Crystal, Space group, Case, Functional, Calculated energy gap [eV]
Ba3SeTe2, P3m1, P3m1 order with 31% unlike pairs, HSE06 hybrid DFT, 2.39